{"formula": "(001) CsAu₂F₇ surface", "sg": "No. 15", "case": "d_slab = 12.6 Å", "xc": "r²SCAN+D3(BJ)-ATM", "E_vac − E_VBM [eV]": 8.1}
{"formula": "(010) Ba₃WO₆ surface", "sg": "No. 12", "case": "d_slab = 6.1 Å", "xc": "HSE06", "EA [eV]": 1.5}
{"formula": "WMoSe2Te2", "sg": "C2/m", "case": "sheet, 2 layers", "xc": "HSE06+D3", "⟨dNN⟩ [Å]": 2.576, "vertical distance between the top and bottom atoms [Å]": 10.15, "mean layer spacing [Å]": 6.603}
{"formula": "MgWSe₄", "sg": "No. 13", "xc": "r2SCAN", "formation energy [eV per atom]": -0.5}
{"formula": "TiTa₂Si₂", "sg": "No. 127", "xc": "HSE06", "DOS near EF (about ±0.4 eV) [states/eV per atom]": 0.230}
{"formula": "YPd2Si2", "sg": "I4/mmm", "xc": "SevenNet-0 (machine-learned potential)", "formation energy [eV per atom]": -1.0}
{"formula": "(112̄0) Y₃AuZn₂ surface", "sg": "No. 164", "case": "d_slab = 10.0 Å", "xc": "PET-OMat-S (machine-learned potential)", "surface energy [J m⁻²]": 0.9}
{"formula": "Ba₂ZnCdO₂S₂", "sg": "No. 8", "xc": "PBEsol", "BaCdOS–BaZnOS mixing energy (P63mc endmembers as reference) [meV/atom]": -0.677}
{"formula": "delafossite CuGaO₂", "sg": "No. 166", "xc": "r2SCAN", "cell parameter a [Å]": 2.974, "c lattice constant [Å]": 17.19, "measured": "a = 2.98 Å (delafossite)"}
{"formula": "NaMgCuF₆", "sg": "No. 149", "xc": "PBEsol+DMFT", "largest persistent d-electron local moment in the paramagnet [Bohr magnetons]": 1.791, "largest instantaneous d-electron local moment [Bohr magnetons]": 1.839}
{"formula": "Sc2Pt2Ga", "case": "(100) film, about 8 Å thick (on the ordered crystal's own axes)", "xc": "HSE12s+SOC", "calculated band gap Eg [eV]": 0.0}
{"formula": "(112̄0) CdZn₄Se₂Te₃ surface", "sg": "No. 160", "case": "d_slab = 8.4 Å", "xc": "HISS", "calculated band gap Eg [eV]": 2.8}
{"formula": "Mo2PtAl9", "sg": "R3", "case": "neutral Al-on-Mo antisite (next to 9 Al and 3 Pt), 48-atom cell", "xc": "r2SCAN", "average outward movement of the atoms coordinating the defect site [Å]": -0.032, "greatest distance moved by any host atom [Å]": 0.348}
{"formula": "benitoite-type BaSi₄O₉", "case": "Rh atom occupying a Si lattice site (RhSi) (4-fold site), substituted fraction x = 1/8", "xc": "r2SCAN", "calculated ε(lowest unoccupied) − ε(highest occupied) [eV]": 1.073}
{"formula": "Ba2LaAu", "sg": "P4mm", "case": "(110) surface, 5.5 Å film", "xc": "r2SCAN", "surface energy [J m⁻²]": 0.4}
{"formula": "Y₂Si₂O₇", "sg": "No. 11", "case": "H atom occupying an O lattice site (HO) (site 5 of 5), substituted fraction x = 1/28", "xc": "RS-DDH", "calculated largest energy gap near the Fermi level [eV]": 4.218, "calculated ε(lowest unoccupied) − ε(highest occupied) [eV]": 3.330, "total spin magnetic moment of the cell [Bohr magnetons]": 1, "highest spin moment of any atom [Bohr magnetons]": 0.094}
{"formula": "Cu3Au-type PdCu₃", "case": "Mo atom occupying a Pd lattice site (MoPd), 12.5% Mo-doped", "xc": "LDA", "DOS near EF (about ±0.4 eV) [states/eV per atom]": 0.506}
{"formula": "CuPS", "sg": "No. 62", "case": "C atom occupying a P lattice site (CP), substituted fraction x = 1/8", "xc": "r2SCAN", "cell parameter a [Å]": 10.95, "b [Å]": 3.479, "c lattice constant [Å]": 5.218, "average of the 4 shortest interatomic distances from the doping site [Å]": 1.937, "relative change in volume per atom [%]": -4.244}
{"formula": "Ca2ScRh7P3", "sg": "I-4m2", "xc": "LDA", "DOS near EF (about ±0.4 eV) [states/eV per atom]": 0.633}
{"formula": "TiTaNi₂Si₄", "sg": "No. 25", "xc": "HSE06", "DOS near EF (about ±0.4 eV) [states/eV per atom]": 0.453, "largest normal-mode wavenumber at the simulation cell's Brillouin-zone center [cm^-1]": 403.4}
{"formula": "Ca₃Au₄Zn₂In₂", "sg": "No. 164", "case": "neutral Zn self-interstitial (Znᵢ), pure-element reservoirs, 33-atom supercell", "xc": "r2SCAN", "remark": "doubtful", "ΔEf [eV]": 0.2}
{"formula": "Co₄B₆O₁₃", "sg": "No. 217", "case": "S atom occupying an O lattice site (SO) (4-fold site), substituted fraction x = 1/26", "xc": "PBEsol+DMFT", "remark": "not the ground state", "largest persistent d-electron local moment in the paramagnet [Bohr magnetons]": 2.881, "largest instantaneous d-electron local moment [Bohr magnetons]": 2.902}
{"formula": "(111) Tl₂PtCl₆ surface", "sg": "No. 225", "case": "d_slab = 22.4 Å", "xc": "r2SCAN", "E_vac − E_VBM [eV]": 7.1}
{"formula": "(100) Ag₂GeS₂Se surface", "sg": "No. 36", "case": "d_slab = 11.8 Å", "xc": "r²SCAN+D3(BJ)", "EA [eV]": 4.3}